DFT results

Nb2Pd9Pt [P4/mmm, No. 123] | DFT (r2SCAN) | reflectance (450 nm): 63 % | reflectance (550 nm): 63 % | reflectance (633 nm): 65 % | reflectance (650 nm): 65 %
ScNb3Ru4 [Pmmm] | DFT (r2SCAN) | reflectance (450 nm): 59 % | reflectance (550 nm): 58 % | reflectance (633 nm): 55 % | reflectance (650 nm): 54 %